Formula & Space group & Case & Method & Remark & E$_{surf}$ [J m-2] \\
\hline
(10$\bar{1}$2)-oriented Ir2 O6 Sr1 surface & P$\bar{3}$1m & - & r2SCAN meta-GGA & may be polar & 0.95 \\
(101)-oriented In1 Sb1 Te1 surface & Pnma & - & r²SCAN+rVV10 & - & 0.53 \\
(311)-oriented B2 Mg2 Rh5 V1 surface & P4/mbm & - & GGA-PBEsol & - & 2.34 \\
CaZn2Ge2 & I4/mmm & (001) surface & r²SCAN+rVV10 & - & 0.86 \\
BaLaCuS3 & Pnma & (101) surface & r2SCAN meta-GGA & - & 0.56 \\
(101)-oriented Br1 Cs2 O2 surface & C2/m & - & r²SCAN+rVV10 & - & 0.24 \\
(10$\bar{1}$3)-oriented O15 Sr5 Ta4 surface & P$\bar{3}$m1 & - & r2SCAN meta-GGA & - & 1.13 \\
LiSrTl4 & Cmcm & (100) surface & r2SCAN meta-GGA & - & 0.52 \\
As2OS2 & P4/nmm & (001) surface & r²SCAN+rVV10 & perhaps lowered by a distortion & 0.26 \\
NiS3O9 & Cc & (010) surface & r²SCAN+U & - & 0.37 \\
(110)-oriented As2 Ni3 surface & P$\bar{4}$m2 & no spin & r2SCAN meta-GGA & - & 0.50 \\
(103)-oriented Ag1 In1 S4 Sn1 surface & Imma & - & r2SCAN meta-GGA & may be polar & 0.61 \\